Computed values

We ran rev-vdW-DF2 on r2SCAN+rVV10 geometries on the reaction Si-C + HBr → Si-Br + H-C of one molecule with one Si-C bond in amorphous Si36N22C28H54 (SiCN:H, [H] = 39 at.%) (attack at the Si of one SiN2C2 unit, 1.92 Å bond picked for low saddle-point energy, leaving C attached to 1 H and 3 Si at 93°, 102° and 146° to this bond) (remark: the same calculation in r2SCAN+rVV10 missed its lab check on reaction energies; the glass is a bond-switching model) and found that its ΔE_rxn (vs. free molecule + empty glass, negative = favourable) is -0.81 eV.

When the reaction C4H11O2Si* + H* → C4H10 + H2O2Si* at a full inhibitor layer of butyltrihydroxysilane (bound by Si(nBu)(OH)3 + H* → SiC4H11O2* + H2O; 2.8 per nm²) on amorphous SiO2 with 4.1 OH per nm² (1.45 nm² cell) is calculated with r2SCAN+rVV10 (remark: this method missed its lab check on layers' densities and losses; one patch of a glass that a learned potential made; the slab has a lower form), the reaction energy with products adsorbed is -0.99 eV, the ΔE_rxn to the separated products is -0.61 eV and the energy required to desorb the gaseous product is 0.38 eV.

When the reaction Al (adatom) + Si (top layer) → Al (top layer) + Si (adatom) (an adatom's exchange into the top layer) on clean Si0.5Ge0.5(001)-(2×1) surface of a layer commensurate with the silicon lattice (−2.0% in-plane strain) (2.36 nm² simulation cell) is calculated with RPBE//r2SCAN+rVV10 (remark: not checked against measurements; one random arrangement of the alloy), the energy of reaction is 0.36 eV and the E_rxn to the product, at the best site located is 0.32 eV.

We ran r2SCAN+rVV10//rev-vdW-DF2 on CH2C(O)CHCHCH* + O* -> CH2C(O)CHCCH* + OH* on Mo (110) (remark: not checked against measurements) and found that its energy change of the surface reaction, each species adsorbed on its own is 0.68 eV.

We ran rev-vdW-DF2//r2SCAN+rVV10 on the etch step *AuCl + *Cl → AuCl2(g) (the Au is an adatom, and takes Cl from the terrace) on Au(111) with 3.4 Cl/nm² on the terrace (in-plane supercell area: 1.16 nm2) (remark: not checked against measurements; its electronic state is in doubt; the open-shell product is less sure) and found that its reaction energy including product desorption is 1.79 eV, its ΔE_des of the gaseous product is 2.39 eV and its E_des (from the most stable adsorbed form found) is 2.47 eV.

We ran RPBE//rev-vdW-DF2 on the reaction Ru(tmm)(CO)3* → Ru(tmm)(CO)2* + CO* on Ru(0001) (tmm: trimethylenemethane) (remark: this method puts whole depositions too far uphill) and found that its energy change of the surface reaction, each species adsorbed on its own is -0.97 eV.

When the reaction O-H* + RuCp2 → O-Ru(C5H5)* + CpH (RuCp2 = bis(cyclopentadienyl)ruthenium) on non-crystalline Al2O3 with 7.2 surface OH groups per square nanometer (1.11 nm² periodic slab model) is calculated with ωB97M-V//r2SCAN+rVV10 (remark: not checked against measurements; one patch of a glass that a learned potential made; the slab has a lower form), the energy of the adsorbed products relative to the separated reactants is 0.81 eV, the reaction energy from the separated reactants to the separated products is 1.49 eV and the energy required to desorb the gaseous product is 0.68 eV.

When the elementary step SiHF2* + * → SiF2* + H* on W(110) is calculated with RPBE//rev-vdW-DF2 (remark: not checked against measurements), the energy change of the surface reaction, each species adsorbed on its own is -0.13 eV.

When the reaction chd* → cyclo[CH2CHCHCHCHCH]* + H* on Si-terminated hexagonal MoSi2(10-11) (chd: 1,3-cyclohexadiene) is calculated with rev-vdW-DF2 (remark: not checked against measurements), the energy change of the surface reaction, each species adsorbed on its own is 0.24 eV.

When the reaction Al(CH3CH(CH3)O)(N(CH3)2)2* → Al(N(CH3)2)2* + CH3CH(CH3)O* on Al-terminated γ-TiAl(110) is calculated with rev-vdW-DF2 (remark: this method puts whole depositions too far uphill), the energy change of the surface reaction, each species adsorbed on its own is 0.05 eV.

When the ligand transfer F* + HI → I* + HF, which hands I to a top Ga atom (originally bonded to 3 F and 2 O) on fluorinated β-Ga2O3(010) with 11.6 F/nm² (in-plane supercell area: 1.37 nm2) is calculated with rev-vdW-DF2//r2SCAN+rVV10 (remark: not checked against measurements; the ligand ends on another atom; the surface is metastable, as it has a lower form), the reaction energy from the separated reactants to the separated products is -0.58 eV and the ΔE_des of the gaseous product is 0.62 eV.

We ran rev-vdW-DF2 on the reaction AlH2(N(CH3)2)* → AlH2* + N(CH3)2* on Al-terminated θ-CuAl2(001) (remark: this method puts whole depositions too far uphill) and found that its energy change of the surface reaction, each species adsorbed on its own is 0.42 eV.